First-principles data

Calculations on TiNb2C2 in Immm with r2SCAN+SOC yield an energy of formation of -0.75 eV/atom. Calculations on triclinic sodium tribromide in P-1, no. 2 with MS-PBEl (remark: doubtful: it includes the strain energy of another functional's geometry) yield an energy of formation of -0.84 eV/atom. With r2SCAN+rVV10, we obtain for cubic LiLuPtSn in F-43m, no. 216 an energy of formation of -0.99 eV/atom. Calculations on tetragonal Rh$_{2}$AgIn$_{3}$ in P4/mmm, no. 123 with MS2 yield an energy of formation of -0.31 eV/atom. Calculations on trigonal K$_{2}$LiIrBr$_{6}$ in P-3m1, no. 164 with HSE06 (remark: doubtful: it includes the strain energy of another functional's geometry) yield an energy of formation of -1.33 eV/atom. With SCAN+rVV10, we obtain for Cr2MoCo in Fm-3m (remark: doubtful: it includes the strain energy of another functional's geometry) an energy of formation of 0.26 eV/atom. With MACE-MPA-0 (machine-learned potential), we obtain for monoclinic TlLiCd$_{3}$O$_{4}$ in Cm, no. 8 an energy of formation of -1.15 eV/atom. Calculations on tetragonal WAg$_{2}$Ni in P4/mmm, no. 123 with r²SCAN yield an energy of formation of 0.84 eV/atom. Calculations on MgCdO2 in R-3m with RPA@r2SCAN yield an energy of formation of -2.10 eV/atom. Calculations on monoclinic ordered Sb$_{2}$S$_{0.5}$Se$_{2.5}$ in C2/m, no. 12 with r2SCAN+D3(BJ) (remark: doubtful: it includes the strain energy of another functional's geometry) yield an energy of formation of -0.22 eV/atom. Calculations on orthorhombic Ti$_{8}$PbGe$_{3}$ in Imm2, no. 44 with r2SCAN+SOC (remark: doubtful: it includes the strain energy of another functional's geometry) yield an energy of formation of -0.47 eV/atom. With PBEsol+D3(BJ), we obtain for triclinic Al$_{4}$S$_{4}$BrClI$_{2}$ in P1, no. 1 (remark: doubtful: it includes the strain energy of another functional's geometry) an energy of formation of -1.16 eV/atom. With LDA, we obtain for monoclinic Ir$_{2}$Hg$_{5}$ in C2/m, no. 12 (remark: doubtful: it includes the strain energy of another functional's geometry) an energy of formation of 0.28 eV/atom. Calculations on LuAs2P in Pm with r²SCAN yield an energy of formation of -0.78 eV/atom. With PBEsol, we obtain for Y3RhZn2 in P4/mmm an energy of formation of -0.51 eV/atom. With MACE-MPA-0 (machine-learned potential), we obtain for TiZrCrRu in P4mm an energy of formation of -0.26 eV/atom. With r²SCAN, we obtain for KLi2AsS4 in I-42m an energy of formation of -1.03 eV/atom. Calculations on B2 cobalt monosilicide with LDA yield an energy of formation of -0.53 eV/atom. In experiments on CoSi (P213), the formation enthalpy is -100.4 kJ/mol, or -0.5203 eV/atom (298 K). Calculations on hexagonal HgScAu$_{2}$Si$_{2}$ in P-6m2, no. 187 with PET-OMAD-S (machine-learned potential) yield an energy of formation of -0.39 eV/atom. With r²SCAN, we obtain for Lu3GeSe2 in Immm an energy of formation of -1.66 eV/atom. Calculations on tetragonal Cu$_{2}$HgSiSe$_{4}$ in I-42m, no. 121 with rev-vdW-DF2 yield an energy of formation of -0.23 eV/atom. With LDA, we obtain for Y3CuSnS7 in P63 (remark: doubtful: it includes the strain energy of another functional's geometry) an energy of formation of -1.64 eV/atom. With RPA@r2SCAN, we obtain for tetragonal NbPtCu$_{2}$ in P4/mmm, no. 123 an energy of formation of -0.01 eV/atom. With AM05, we obtain for orthorhombic TiRuCN in Pmm2, no. 25 (remark: doubtful: it includes the strain energy of another functional's geometry) an energy of formation of -0.23 eV/atom. With r2SCAN+rVV10, we obtain for NbNiSn in F-43m an energy of formation of -0.21 eV/atom. Calculations on tetragonal LaPtGe$_{2}$Sn in I4mm, no. 107 with r²SCAN yield an energy of formation of -0.73 eV/atom. Calculations on GaWCN in P3m1 with PET-OMat-S (machine-learned potential) yield an energy of formation of 0.16 eV/atom. With HSE06, we obtain for tetragonal RuIn$_{3}$ in P4$_{2}$/mnm, no. 136 an energy of formation of -0.29 eV/atom. With PBEsol, we obtain for orthorhombic VAg in Pmma, no. 51 an energy of formation of 0.38 eV/atom. Calculations on hexagonal HfZrCSe in P-6m2, no. 187 with PET-OMAD-S (machine-learned potential) yield an energy of formation of -1.30 eV/atom. With HSE06, we obtain for LaY2Sn in P4/mmm (remark: doubtful: it includes the strain energy of another functional's geometry) an energy of formation of -0.36 eV/atom. With PBEsol, we obtain for monoclinic YScAu$_{4}$ in C2/m, no. 12 an energy of formation of -0.85 eV/atom.